When trigonal Sn<sub>2</sub>GeSe<sub>3</sub> (11-20) (P3m1) (slab thickness = 8.2 Å) is calculated with HSE06, the mean NN distance is 2.659 Å, the vertical distance between the film's topmost and bottommost nuclei is 6.519 Å and the min. internuclear distance is 2.531 Å.

When an isolated sheet of rhombohedral TiZrTaSe<sub>6</sub> (R3) (2 ML) is calculated with r2SCAN+D3(BJ), the mean NN distance is 2.588 Å, the geometric thickness (center to center of the outermost atoms) is 9.324 Å and the average layer-to-layer distance is 6.170 Å.

We ran r2SCAN on monoclinic ordered Hf<sub>0.4</sub>Zr<sub>0.6</sub>C (100) (C2/m) (slab thickness = 4.7 Å) and found that its mean NN distance is 2.157 Å, its vertical distance between the film's topmost and bottommost nuclei is 3.435 Å and its min. internuclear distance is 2.131 Å.

We ran r2SCAN on hexagonal YScIr (10-10) (P-62m) (slab thickness = 18.3 Å) and found that its mean NN distance is 2.746 Å, its vertical distance between the film's topmost and bottommost nuclei is 17.23 Å and its min. internuclear distance is 2.482 Å.

When the (111) surface of Hf2Ru6C (Fm-3m) (9.1 Å film) is calculated with r2SCAN, the mean NN distance is 2.183 Å, the vertical distance between the film's topmost and bottommost nuclei is 6.796 Å and the min. internuclear distance is 2.003 Å.

When rhombohedral Au<sub>2</sub>AgCuIn (11-20) (R3m) (slab thickness = 8.9 Å) is calculated with r2SCAN, the mean NN distance is 2.647 Å, the vertical distance between the film's topmost and bottommost nuclei is 8.982 Å and the min. internuclear distance is 2.482 Å.

We ran r2SCAN on tetragonal Mo<sub>4</sub>Rh<sub>5</sub>Zn (101) (P4/mmm) (slab thickness = 8.1 Å) and found that its mean NN distance is 2.585 Å, its vertical distance between the film's topmost and bottommost nuclei is 7.448 Å and its min. internuclear distance is 2.481 Å.

When the (101) surface of Sc5Si3 (I4/mcm) (4.8 Å film) is calculated with r2SCAN, the mean NN distance is 2.680 Å, the vertical distance between the film's topmost and bottommost nuclei is 3.616 Å and the min. internuclear distance is 2.531 Å.

We ran HSE06 on monoclinic MgHgZnTe<sub>3</sub> (010) (Cm) (slab thickness = 4.5 Å) and found that its mean NN distance is 2.642 Å, its vertical distance between the film's topmost and bottommost nuclei is 2.764 Å and its min. internuclear distance is 2.573 Å.

When orthorhombic NiAu<sub>6</sub>Cu<sub>5</sub> (001) (Immm) (slab thickness = 17.9 Å) is calculated with r2SCAN, the mean NN distance is 2.649 Å, the vertical distance between the film's topmost and bottommost nuclei is 16.17 Å and the min. internuclear distance is 2.606 Å.

We ran r2SCAN on tetragonal ordered Nb<sub>2</sub>W<sub>0.5</sub>Mo<sub>2.5</sub> (110) (P4/mmm) (slab thickness = 4.5 Å) and found that its mean NN distance is 2.606 Å, its vertical distance between the film's topmost and bottommost nuclei is 2.160 Å and its min. internuclear distance is 2.535 Å.

When an isolated sheet of orthorhombic PdPS (Pbcn) (1 monolayer) is calculated with HSE06+D3, the mean NN distance is 2.161 Å, the geometric thickness (center to center of the outermost atoms) is 4.134 Å, the lattice parameter a is 5.628 Å and the length of lattice vector b is 5.663 Å.

When tetragonal Ag<sub>4</sub>SnSb (101) (P4/mmm) (slab thickness = 13.6 Å) is calculated with PBEsol, the mean NN distance is 2.790 Å, the vertical distance between the film's topmost and bottommost nuclei is 11.76 Å and the min. internuclear distance is 2.733 Å.

When trigonal Pt<sub>2</sub>PdSn<sub>6</sub> (10-10) (P-3m1) (slab thickness = 15.7 Å) is calculated with PBEsol, the mean NN distance is 2.735 Å, the vertical distance between the film's topmost and bottommost nuclei is 14.39 Å and the min. internuclear distance is 2.612 Å.

When monoclinic Au<sub>3</sub>Ag<sub>2</sub>In<sub>2</sub> (100) (C2/m) (slab thickness = 9.2 Å) is calculated with PBEsol, the mean NN distance is 2.734 Å, the vertical distance between the film's topmost and bottommost nuclei is 7.486 Å and the min. internuclear distance is 2.686 Å.

When the (100) surface of BaZnP (C2/m) (11.4 Å film) is calculated with r2SCAN, the mean NN distance is 2.646 Å, the vertical distance between the film's topmost and bottommost nuclei is 9.200 Å and the min. internuclear distance is 2.322 Å.

When the (11-20) surface of GaSiO3 (P-31m) (7.0 Å film) is calculated with HSE06, the mean NN distance is 1.744 Å, the vertical distance between the film's topmost and bottommost nuclei is 6.399 Å and the min. internuclear distance is 1.629 Å.

We ran r2SCAN on the (11-20) surface of La2BiTe (R-3m) (9.2 Å film) and found that its mean NN distance is 3.213 Å, its vertical distance between the film's topmost and bottommost nuclei is 7.336 Å and its min. internuclear distance is 3.146 Å.

When the (110) surface of Sc5Co4Pd (P4/mmm) (6.5 Å film) is calculated with r2SCAN, the mean NN distance is 2.628 Å, the vertical distance between the film's topmost and bottommost nuclei is 4.606 Å and the min. internuclear distance is 2.509 Å.

We ran PBEsol on cubic CmAs (001) (Fm-3m) (slab thickness = 8.7 Å) and found that its mean NN distance is 2.874 Å, its vertical distance between the film's topmost and bottommost nuclei is 5.889 Å and its min. internuclear distance is 2.837 Å.

We ran PBEsol on the (100) surface of In3AlSb4 (C2/m) (21.0 Å film) and found that its mean NN distance is 2.887 Å, its vertical distance between the film's topmost and bottommost nuclei is 18.50 Å and its min. internuclear distance is 2.776 Å.

We ran r2SCAN on the (10-10) surface of MnNi5 (P-62m) (11.1 Å film) and found that its mean NN distance is 2.437 Å, its vertical distance between the film's topmost and bottommost nuclei is 9.908 Å and its min. internuclear distance is 2.402 Å.

When orthorhombic ScTa<sub>2</sub>Ru (010) (Immm) (slab thickness = 4.5 Å) is calculated with r2SCAN, the mean NN distance is 2.618 Å, the vertical distance between the film's topmost and bottommost nuclei is 2.904 Å and the min. internuclear distance is 2.611 Å.

We ran PBEsol on orthorhombic Hf<sub>2</sub>Zr<sub>3</sub>Rh<sub>3</sub> (100) (Immm) (slab thickness = 5.1 Å) and found that its mean NN distance is 2.611 Å, its vertical distance between the film's topmost and bottommost nuclei is 3.420 Å and its min. internuclear distance is 2.515 Å.